Crystal  System  Theory  Remark  Result
bare Ni(111)  ordered monolayer of the carboxylic acid C11H5F17O2 (R-COOH → RCOO* + ½ H2, R = 1H,1H,2H,2H-perfluorodecyl), 2.75 molecules per nm², 1 per cell  BEEF-vdW on rev-vdW-DF2 geometries  this kind of calculation missed its lab check; such changes were mostly too negative  change in work function on coating 0.52 eV
bare monoclinic ZrO2(001)  ordered monolayer of the alcohol C18H38O (R-OH → RO* + H*, R = octadecyl, H* on a surface anion), 3.73 molecules per nm², 1 per cell  optB88-vdW on rev-vdW-DF2 geometries  this kind of calculation missed its lab check; such changes were mostly too negative; the surface may rebuild to a lower form  change in work function on coating (the step in the vacuum level, with no band bending) -1.34 eV
clean rutile TiO2(110)  ordered monolayer of the phosphonic acid C6H6F9O3P (R-PO(OH)2 → RPO3H* + H*, R = 1H,1H,2H,2H-perfluorohexyl, H* on a surface anion), 3.49 molecules per nm², 2 per cell  r²SCAN+rVV10 on rev-vdW-DF2 geometries  this kind of calculation missed its lab check; sensitive to the slab's thickness; such changes were mostly too negative; protons moved, so the layer isn't quite the equation's product  change in work function on coating (the step in the vacuum level, with no band bending) 0.09 eV
bare (0001)-oriented ruthenium surface  ordered monolayer of the carboxylic acid C19H38O2 (R-COOH → RCOO* + ½ H2, R = octadecyl), 3.97 molecules per nm², 1 per cell  r²SCAN+rVV10 on rev-vdW-DF2 geometries  this kind of calculation missed its lab check; such changes were mostly too negative  change in work function on coating -1.73 eV
clean (110) facet of RuAl  ordered monolayer of the carboxylic acid C13H26O2 (R-COOH → RCOO* + ½ H2, R = dodecyl), 3.99 molecules per nm², 1 per cell  optB88-vdW on rev-vdW-DF2 geometries  this kind of calculation missed its lab check; r2SCAN+rVV10's magnetism here may be an artefact; such changes were mostly too negative; noisy by about 0.05 eV  change in work function on coating -1.05 eV
bare (111)-oriented copper surface  ordered monolayer of the carboxylic acid C8H8O2 (R-COOH → RCOO* + ½ H2, R = benzyl), 4.55 molecules per nm², 2 per cell  r²SCAN+rVV10 on rev-vdW-DF2 geometries  this kind of calculation missed its lab check; such changes were mostly too negative  change in work function on coating -0.87 eV
clean (100) facet of TiN  ordered monolayer of the sulfonic acid C8H18O3S (R-SO3H → RSO3* + ½ H2, R = octyl), 4.48 molecules per nm², 2 per cell  optB88-vdW on rev-vdW-DF2 geometries  this kind of calculation missed its lab check; such changes were mostly too negative; noisy by about 0.05 eV  change in work function on coating 0.78 eV
clean rutile SnO2(110)  ordered monolayer of the carboxylic acid C3H6O2 (R-COOH → RCOO* + H*, R = ethyl, H* on a surface anion), 4.66 molecules per nm², 2 per cell  optB88-vdW on rev-vdW-DF2 geometries  this kind of calculation missed its lab check; sensitive to the slab's thickness; such changes were mostly too negative; not every molecule is bonded to the surface; protons moved, so the layer isn't quite the equation's product  change in work function on coating (the step in the vacuum level, with no band bending) -2.43 eV
clean (10-10) facet of GaN  ordered monolayer of the thiol C6H6S (R-SH → RS* + H*, R = phenyl, H* on a surface anion), 4.06 molecules per nm², 2 per cell  r²SCAN+rVV10 on rev-vdW-DF2 geometries  this kind of calculation missed its lab check; such changes were mostly too negative  change in work function on coating (the step in the vacuum level, with no band bending) -0.66 eV
(110) face of Si with one Si–H bond per top-layer atom  ordered monolayer of the alkene C6H12 (Si-H* + R-CH=CH2 → Si-CH2CH2R*, R = butyl), 4.79 molecules per nm², 2 per cell  rev-vdW-DF2  this kind of calculation missed its lab check; such changes were mostly too negative  change in work function on coating (the step in the vacuum level, with no band bending) -0.70 eV
bare ZnO(10-10) in the wurtzite structure  ordered monolayer of the thiol C6H5F9S (R-SH → RS* + H*, R = 1H,1H,2H,2H-perfluorohexyl, H* on a surface anion), 2.39 molecules per nm², 2 per cell  optB88-vdW on rev-vdW-DF2 geometries  this kind of calculation missed its lab check; such changes were mostly too negative  change in work function on coating (the step in the vacuum level, with no band bending) -0.06 eV
bare tetragonal SrTiO3(001), TiO2-ended  ordered monolayer of the phosphonic acid C8H19O3P (R-PO(OH)2 → RPO3H* + H*, R = octyl, H* on a surface anion), 4.95 molecules per nm², 3 per cell  BEEF-vdW on rev-vdW-DF2 geometries  this kind of calculation missed its lab check; such changes were mostly too negative; a proton has passed between the heads, so the equation gives their average form  change in work function on coating (the step in the vacuum level, with no band bending) -0.65 eV